DFT results

We ran DFT (PBEsol) on In2AlN3(100) (Cmc21) (15.3 Å thin film) and found that its electron affinity is 4.4 eV.